DFT-HSE06 gives Zr2Ti2VN5 (R-3m, #166) (remark: doubtful: the cell's symmetry or starting geometry may have kept it from a lower structure) a density of states within about 0.4 eV of the Fermi energy of 0.365 states/eV per atom.
DFT-r2SCAN gives a neutral tantalum monovacancy (VTa) in TaRuPt2 (P4/mmm, #123) (32-atom simulation cell) a density of states within about 0.4 eV of the Fermi energy of 0.623 states/eV per atom.
DFT-r2SCAN gives a neutral aluminum antisite on the tantalum site (AlTa) in TaRu5Al4 (P4/mmm, #123) (40-atom simulation cell) a density of states within about 0.4 eV of the Fermi energy of 0.577 states/eV per atom.
rVV10 predicts that a neutral selenium monovacancy (v_Se) (site 4 of 4) in W2MoVSe8 (Pmm2, #25) (24-atom simulation cell) has a density of states within about 0.4 eV of the Fermi energy of 0.305 states/eV per atom, a spin polarization near EF of 9.75 %, a total spin magnetic moment of the cell of 1.645 μB and a highest spin moment of any atom of 0.660 μB.
DFT-r2SCAN gives manganese replacing aluminum (MnAl) in B8 AlAs (sublattice concentration 1/18) (remark: doubtful) a density of states within about 0.4 eV of the Fermi energy of 0.186 states/eV per atom.
optB88-vdW predicts that a neutral indium antisite on the scandium site (InSc) in ScInAl (P-6m2, #187) (36-atom simulation cell) has a density of states within about 0.4 eV of the Fermi energy of 0.464 states/eV per atom.
HSEsol gives Al substituting for Ni in NbNi2 (Fd-3m) (1 in 16) a density of states within about 0.4 eV of the Fermi energy of 0.947 states/eV per atom.
LDA+SOC predicts that HfCo2Ni2Ga3 (P-4m2, #115) has a density of states within about 0.4 eV of the Fermi energy of 0.707 states/eV per atom.
DFT-PBEsol gives a neutral hydrogen interstitial (H_i) in La8As3PSe4 (R-3m, #166) (32-atom simulation cell) a density of states within about 0.4 eV of the Fermi energy of 0.392 states/eV per atom.
SOGGA gives silicon replacing carbon (SiC) (site 3 of 3) in Y4C5 (Pbam, #55) (sublattice concentration 1/20) a density of states within about 0.4 eV of the Fermi energy of 0.330 states/eV per atom.
HISS gives Hf substituting for W in W2B (I4/mcm) (1 in 16) a density of states within about 0.4 eV of the Fermi energy of 0.360 states/eV per atom.
DFT-HSE06 gives ordered BaIn3.5Al0.5 (P-4m2, #115) a density of states within about 0.4 eV of the Fermi energy of 0.245 states/eV per atom.
DFT-PBEsol gives a neutral calcium monovacancy (VCa) in Ca2MgCu2 (P-3m1, #164) (30-atom simulation cell) a density of states within about 0.4 eV of the Fermi energy of 0.648 states/eV per atom.
DFT-HSE06 gives tantalum replacing tungsten (TaW) in Nb4W2RuCu (R-3m, #166) (sublattice concentration 1/8) a density of states within about 0.4 eV of the Fermi energy of 0.423 states/eV per atom.
DFT (LDA) gives NbCr6Ge6 (P6/mmm, #191) a density of states within about 0.4 eV of the Fermi energy of 1.001 states/eV per atom.
DFT (LDA) gives rock-salt ScSe (Fm-3m) a density of states within about 0.4 eV of the Fermi energy of 0.581 states/eV per atom.